DFT results

When Ag₃LiS₂ (Ibam) is calculated with PET-OMat-S (machine-learned potential), the volume is 22.1 Å^3/atom.